DFT results

compound & symmetry & case & functional & remark & result \\
\hline
(111)-oriented bixbyite-phase Y2O3 with HCl adsorbed on its previously bare surface at an areal density of 3.1 nm⁻² & - & reaction HCl(g) → HCl(surface, split or whole), in-plane supercell area: 1.94 nm2 & (RPA+rSE)@PBEsol//r²SCAN+rVV10 & not checked against measurements; a rebuilt layer, which a real surface needn't reach; rSE may overbind here & mean reaction energy between zero coverage and this coverage -2.70 eV \\
B substituting for one Al atom at a depth of 5.4 Å in Al-terminated Al3Ti(110) & - & - & rev-vdW-DF2 & - & Δz of B from the topmost clean-surface atoms (positive outward) -5.47 angstrom; B displacement from the ideal lattice site 0.16 angstrom; B–Al NN distance 2.53 angstrom; B–Ti NN distance 2.67 angstrom; net Bader charge of B -1.47 e; maximum atomic displacement d_max in the host 0.28 angstrom \\
hexagonal BeO & P63mc & prismatic-plane stacking fault on (11-20), displacement vector 1/2[1-101], one fault every 30 Å & HSE06 on r²SCAN geometries & not checked against measurements & calculated band-gap shrinkage 0.309 eV; ΔEv relative to the perfect crystal 0.040 eV; conduction band offset relative to the perfect crystal (positive upward) -0.269 eV; calculated band gap of the unfaulted crystal 9.564 eV \\
unsupported 8-cation-layer HfO2 (100) slab cleaved from the tetragonal P42/nmc phase & - & indexed with a = 3.6 Å, b = 3.6 Å, c = 5.2 Å, 1 × (3 O → 2 N) per face per 37 Å² cell & one-shot HSE06 on r²SCAN+rVV10 orbitals and geometries & not checked against measurements; it may have no barrier to the lower form; only metastable; the k-mesh can miss a band edge & electron affinity from the bulk CBM, averaged over both surfaces 0.81 eV \\
amorphous In-Ga oxide (In:Ga = 1:2) & - & Ga atom (bonded to 5 O; 3.71 Å from the defect) at an O vacancy (charge 0; the missing O was bonded to 2 In and 1 Ga; nearest metals Ga at 1.6 Å, In at 1.9 Å, In at 2.4 Å, Ga at 3.0 Å and Ga at 3.4 Å) & DFT (r2SCAN) & not checked against measurements; a learned potential made the glass; with the core hole its sign may differ & initial-state Ga 1s binding energy relative to the average for gallium in the defect-free film -0.03 eV; change in the atom's initial-state Ga 1s binding energy on introducing the defect -0.04 eV \\
hexagonal AlN & P63mc & knocked-on nitrogen atom, hexagonal wurtzite lattice, struck atom bound to 4 aluminum atoms, cell of 192 atoms at 0 K, knocked towards one of them at roughly 3° to the bond line, 3° from heading straight for a bonded atom and 71° from the hexagonal axis, initial line of flight missing the aluminum atom 1.9 Å ahead by 0.1 Å, a single recoil of 39.1 eV & r²SCAN molecular dynamics & - & potential energy increase ΔU with respect to the ideal lattice after 293.92 fs 18.60 eV \\
B4 ZnO & - & Mo_Zn center, charge +4, atom: Zn with 4 O at 1.90 to 2.37 Å, 3.3 Å from the defect & DFT (r2SCAN) & - & Zn Bader charge q (ground state) 1.27 e; Zn Bader charge variation ΔQ with respect to the perfect lattice 0.00 e \\
gas-phase reaction InCl2(NHiPr) → InCl2 + NHiPr & - & - & a collision-limit estimate on ωB97M(2)//PBE0-D3(BJ) & not checked against measurements & upper-bound log10 k(p→∞) at 200 °C, with k in s⁻¹ -10.4; upper-bound log10 k(p→∞) at 300 °C, with k in s⁻¹ -5.1; upper-bound log10 k(p→∞) at 400 °C, with k in s⁻¹ -1.4 \\
OH-terminated amorphous SiO2 (4.1 OH nm⁻²) & - & reaction O-H* + MoOF4 → O-MoOF3* + HF at a full inhibitor layer of bis(dimethylamino)dimethylsilane (bound by SiMe2(NMe2)2 + H* → SiC4H12N* + C2H7N; 2.1 per nm²), 1.45 nm² periodic slab model & optB88-vdW//r²SCAN+rVV10 & not checked against measurements; one patch of a glass that a learned potential made; the slab has a lower form & transition-state level, with the zero of energy at the separated reactants 0.11 eV; ΔE‡ (from the adsorbed state) 1.17 eV; shift of the transition-state energy by the inhibitor, inhibited less uninhibited surface, each at its best site 0.65 eV; reaction energy from the separated reactants to the adsorbed products -0.06 eV; overall reaction energy, separated reactants to separated products 0.10 eV \\
gaseous MgBr & - & name: magnesium monobromide & ωB97M-V//ωB97X-D3(BJ) & - & Mg 3s contribution to the orbital occupied by the extra electron at the optimized anion geometry 78 %; Br 4p contribution to the orbital occupied by the extra electron at the optimized anion geometry 12 %; excess-electron orbital weight outside the occupied free-atom shells (relaxed anion) 8 %; rms radius of the anion orbital holding the extra electron after geometry relaxation 2.3 angstrom \\
WSi2 & I4/mmm & (211) surface, outer planes as cut: W/Si/Si/W at depths of 0.0/0.5/0.9/1.4 Å, axes: 3.2 × 3.2 × 7.9 Å & optB88-vdW//rev-vdW-DF2 & not checked against measurements & surface energy per unit area (at mid-range chemical potentials) 3.07 J/m^2 \\
BMe3 adsorbed on bare Ir(111) & - & coverage 0.98 per nm², reacted: split into BC2H6 (on Ir) and CH3 (on Ir), 1 B-C bond opened & rev-vdW-DF2 & the same calculation in r2SCAN+rVV10 missed its lab check; other products may be lower & reactive adsorption energy E_ads vs. gas-phase adsorbate (more negative = stronger binding) -0.67 eV \\
adsorbate-free Mo (110) facet & - & C atom (bonded to H and 2 C, and to Mo of the surface; C-C 1.44 to 1.46 Å, C-surface Mo 2.46 Å) of intact adsorbed PhSH, 0.89 nm⁻² coverage & r²SCAN on r²SCAN+rVV10 geometries & at best metastable, as a reacted form is lower & ground-state QTAIM charge of C -0.26 e; final-state Bader charge of C, including the core-hole charge -1.24 e; Bader electrons gained by the adsorbate upon core-hole creation (overestimates the charge transfer) 0.85 \\
adsorbate-free Ru (0001) facet & - & C atom (bonded to H and 2 C; one of 3 alike) of intact adsorbed benzene, 0.99 nm⁻² coverage & PBEsol ΔSCF on r²SCAN+rVV10 geometries & its lab check passed, but had no case like this & EB(C 1s) (EF = 0, calibrated to one experimental line) 284.60 eV \\
tetragonal BaTiO3 & P4mm & Mo on Ti's site & DFT (r2SCAN) & the perfect host is probably unstable at 0 K & d_min(Mo–O), q = +1 1.88 angstrom; displacement of Mo from the lattice site in charge state +1 0.07 angstrom; d_min(Mo–O), q = -1 2.06 angstrom; displacement of Mo from the lattice site in charge state -1 0.12 angstrom \\
4H-SiC & - & diffusion of silicon-site germanium via silicon vacancies, path: the lowest for long-range travel, charge 0 & hybrid DFT (HSE06) & the pair may not be bound; not checked against measurements & barrier height for migration 5.31 eV \\
diamond cubic Si & Fd-3m & (N_Si + Au_Si) complex, charge +1, spin 1/2, about C1 symmetry, nucleus: Si with 4 Si at 2.35 to 2.39 Å, 5.97 Å from the atom with the most spin & r²SCAN on HSE06 geometries & the isotropic part lacks core polarization & ²⁹Si isotropic hyperfine coupling constant -14.0 MHz; ²⁹Si dipolar hyperfine coupling T (A∥ = a_iso + 2T) -3.16 MHz \\
zinc blende AlN doped with 16.7% In on the cation sites & - & fully relaxed, single Al40In8N48 SQS & DFT (r2SCAN) & not checked against measurements & a 4.470 angstrom \\
adsorbate-free Cu (111) facet & - & O atom (bonded to C, and to Cu of the surface; accepting an H bond from O) of intact adsorbed hexafluoroacetylacetone (enol), 1.14 nm⁻² coverage & PBEsol ΔSCF on r²SCAN+rVV10 geometries & its lab check passed, but had no case like this & EB(O 1s) (EF = 0, calibrated to one experimental line) 530.69 eV \\
amorphous Si3N4 surface with 4.3 NH2 nm⁻² and 4.3 NH nm⁻² & - & reaction N-H* + MoO2Br2 → N-MoO2Br* + HBr, A = 1.16 nm², P = 10 Pa & transition-state theory on optB88-vdW//r²SCAN+rVV10 & r2SCAN+rVV10 missed its lab check on sticking probabilities; its edge-sharing tetrahedra may be unusually reactive; one patch of a glass that a learned potential made; the slab has a lower form; with estimated vibrations & log10 of the first-order rate constant for reaction of the adsorbed species, in s⁻¹, at 250 °C 7.9 \\
MoO(NH2)(OH)* → MoO(H2O)(NH)* on the Mo/N-terminated β-Mo2N(001) surface & - & - & rev-vdW-DF2 & this method missed its lab check & transition-state energy relative to the adsorbed reactant 1.32 eV \\
an isolated pair of neutral As and Cs atoms & - & lowest electronic state found, relative to the separate atoms & scalar-relativistic PBE0 & not checked against measurements & pair interaction energy at an interatomic distance of 2.2 Å 1.472 eV; pair interaction energy at an interatomic distance of 2.4 Å 0.437 eV; pair interaction energy at an interatomic distance of 2.6 Å -0.429 eV; pair interaction energy at an interatomic distance of 2.8 Å -0.926 eV \\
gaseous Ag(N2) & - & name: (dinitrogen)silver & ωB97M-V//ωB97X-D3(BJ) & - & Ag 5s contribution to the hole orbital after ionisation without geometry relaxation 93 %; fraction of the orbital vacated by vertical ionization not spanned by the occupied free-atom shells 6 %; RMS radius of the vertically ionized orbital 1.8 angstrom \\
Mo atom occupying an Zr site in amorphous Ni50Zr50 & - & mean of the per-site values & PBEsol on r²SCAN geometries & not checked against measurements; a learned potential made the glass; only 1 site gave a value; sites were chosen for an easy hop of the host's atom & binding energy with an adjacent zirconium vacancy, positive when binding is favorable -0.13 eV; ΔE‡ for the hop into a neighboring Zr vacancy 0.94 eV \\
amorphous Ta2O5 with 4.7 OH per nm² & - & H2 adsorbed on a full inhibitor layer of (dimethylamino)trimethylsilane (bound by SiMe3(NMe2) + H* → SiC3H9* + C2H7N; 3.9 per nm²), 1.27 nm² cell & transition-state theory on HSE06-D3(BJ)//r²SCAN+rVV10 & r2SCAN+rVV10 missed its lab check on layers' densities and losses; one patch of a glass that a learned potential made; the slab has a lower form & lg(k_des/s⁻¹), molecular desorption, T = 150 °C 12.4; lg(k_des/s⁻¹), molecular desorption, T = 250 °C 12.4; lg(k_des/s⁻¹), molecular desorption, T = 350 °C 12.3; lg(k_des/s⁻¹), molecular desorption, T = 450 °C 12.3 \\
reaction Nb4Cl16F4(cr) = Nb4Cl16F4(g) & - & molecular solid, P-1, 1 f.u. per primitive cell & r²SCAN+rVV10//rev-vdW-DF2 & the same calculation in rev-vdW-DF2 missed its lab check on differences between like compounds & sublimation energy at 0 K without ZPE 161.8 kJ mol⁻¹; heat of sublimation at 298 K 156.9 kJ mol⁻¹ \\
zinc-blende AlAs & - & W_i center & DD-RSH-CAM & a lower state may be missing; this method missed its lab check on levels & full width at half maximum of the emission band at 300 K for hole capture at charge 0 0.25 eV \\
(11-21) hexagonal TaSi2 surface & P6422 & outer planes as cut: TaSi2/Si/TaSi/Si at depths of 0.0/0.3/0.4/1.8 Å & RPBE//rev-vdW-DF2 & not checked against measurements & surface energy per unit area 2.38 J/m^2 \\
isolated N atom on free-standing pristine single-layer 1H-WS2 & - & - & HSE06-D3(BJ) on r²SCAN+rVV10 geometries & barely checked against measurements; a lower state that displaces an atom of the sheet isn't counted & binding energy at the most stable site (relative to the free atom, positive if bound) 0.91 eV; energy relative to ½ N2 (at its deepest site) 3.96 eV \\
gas-phase reaction IrCp(chd) → IrCp + chd & - & chd: 1,3-cyclohexadiene & r²SCAN-D4//PBE0-D3(BJ) & not checked against measurements & bond dissociation energy at 298 K (as an enthalpy) 455.0 kJ mol⁻¹ \\
wurtzite GaN & P63mc & Mg on Ga's site next to a vacancy of Ga, charge -1, spin 3/2, about C1 symmetry, nucleus: N with 3 Ga at 1.93 Å, 3.51 Å from the atom with the most spin & DD-PBE0 on HSE06 geometries & - & ¹⁴N Fermi contact hyperfine constant 11.0 MHz; ¹⁴N anisotropic hyperfine constant b (A∥ = a + 2b) 11.7 MHz; e²Qq/h (¹⁴N) 3.56 MHz; integrated spin magnetization in the atom's Voronoi volume 0.764 electrons \\
decomposition of adsorbed COH to adsorbed OH and adsorbed atomic carbon on Al/Co-terminated CoAl(110) & - & - & harmonic transition-state theory on rev-vdW-DF2 & this method missed its lab check on barriers & log10 of the forward rate constant in s⁻¹ at 200 °C 2.7; log10 of the forward rate constant in s⁻¹ at 300 °C 4.5; log10 of the forward rate constant in s⁻¹ at 400 °C 5.7; log10 of the backward rate constant in site⁻¹ s⁻¹ at 300 °C and unit coverages 2.8 \\